Computed values

Crystal  System  Theory  Remark  net growth per cycle (GPC) of Si at 200 °C [atoms/nm²]  net growth per cycle (GPC) of Ti at 200 °C [atoms/nm²]  net growth per cycle (GPC) of Si at 300 °C [atoms/nm²]  net growth per cycle (GPC) of Ti at 300 °C [atoms/nm²]
thermal ALD of TiSi2 on Si/Ti-terminated C54-TiSi2(131) (axes a < b < c) from Ti(N(CH3)2)2Cl2, then SiH2I2  doses: 10 Pa for 2 s then 100 Pa for 10 s, with 5 s purges  a mean-field microkinetic model on r2SCAN+rVV10//rev-vdW-DF2 (worse than guessing on published processes)  this model missed its lab check; growth from the precursor alone may be false; the model has no sink for the precursor's carbon, so any that stays limits growth; some by-products' volatility is assumed; saturation is unsure, as dense layers rebuild the surface; no growth of TiSi2, with solid C favoured; that may be false, as this functional puts deposition too far uphill  0.00  0.00  0.0087  0.00